formula  symmetry  case  theory  remark  result
monoclinic hafnium oxide  -  C dopant on an O site complexed with a Nb dopant on a Hf site, charge 0, spin 1/2, on the O site with 4 Hf at a mean 2.20 Å, about C1 symmetry, nucleus: Hf with 6 O at 2.03 to 2.25 Å and 1 C at 2.37 Å, 2.37 Å from the atom with the most spin  PBEsol on HSE06 geometries  this charge is never the stable one  atomic spin population (Voronoi partitioning) 0.062 electrons
ordered Hf<sub>0.5</sub>Zr<sub>0.5</sub>O<sub>2</sub>  Pc  Al dopant on a Zr site complexed with a Ta dopant on a Hf site, polar orthorhombic phase, Hf and Zr in alternate (001) planes, charge -1, spin 1/2, about C1 symmetry, nucleus: Zr with 7 O at 2.05 to 2.31 Å, 3.43 Å from the atom with the most spin  hybrid DFT (HSE06)  -  atomic spin population (Voronoi partitioning) 0.006 electrons; s-orbital spin population in the atom's PAW sphere 0.001 electrons; d contribution to the site's PAW-sphere spin magnetisation 0.004 electrons
rutile tin dioxide  -  Al dopant on a Sn site complexed with a Nb dopant on a Sn site, charge +1, spin 1/2, about Cs symmetry, nucleus: Sn with 6 O at 2.05 to 2.10 Å, 4.63 Å from the atom with the most spin, mean of 2 alike  DD-PBE0 on HSE06 geometries  -  atomic spin population (Voronoi partitioning) 0.000 electrons
monoclinic zirconia  -  Ga dopant on a Zr site complexed with a Nb dopant on a Zr site, charge -1, spin 1/2, about C1 symmetry, nucleus: Nb with 7 O at 1.99 to 2.28 Å, part of the defect and with the most spin  hybrid DFT (HSE06)  -  atomic spin population (Voronoi partitioning) 0.765 electrons; s-orbital spin population in the atom's PAW sphere 0.006 electrons; site-projected net spin of p character (PAW sphere) 0.008 electrons; d contribution to the site's PAW-sphere spin magnetisation 0.745 electrons
zinc blende silicon carbide  -  Pt dopant on a Si site, 3C polytype, charge +1, spin 1/2, about C1 symmetry, nucleus: Si with 4 C at 1.88 Å, 3.1 Å from the atom with the most spin  r2SCAN on HSE06 geometries  -  atomic spin population (Voronoi partitioning) 0.006 electrons
silicon  -  substitutional Au complexed with a Mn interstitial defect, charge -1, spin 5/2, about C3v symmetry, nucleus: Si with 4 Si at 2.32 to 2.44 Å and 1 Mn at 2.50 Å, 2.5 Å from the atom with the most spin, mean of 3 alike  DD-PBE0 on HSE06 geometries  sensitive to the k-mesh  atomic spin population (Voronoi partitioning) 0.083 electrons
germanium  -  substitutional S complexed with substitutional Si, at the measured lattice, charge +1, spin 1/2, about Cs symmetry, nucleus: Ge with 4 Ge at 2.44 to 2.45 Å, 6.09 Å from the atom with the most spin, mean of 2 alike  r2SCAN on HSE06 geometries  -  atomic spin population (Voronoi partitioning) 0.023 electrons
hexagonal lanthanum oxide  -  Y dopant on a La site complexed with an Y dopant on a La site, charge -1, spin 1/2, about C1 symmetry, nucleus: Y with 7 O at 2.22 to 2.95 Å, part of the defect, 5.26 Å from the atom with the most spin  hybrid DFT (HSE06)  the defect's images may have set the spin's place  atomic spin population (Voronoi partitioning) 0.044 electrons; site-projected net spin of p character (PAW sphere) 0.004 electrons; d contribution to the site's PAW-sphere spin magnetisation 0.031 electrons; atomic f spin population ρ<sub>f</sub> (PAW sphere) 0.002 electrons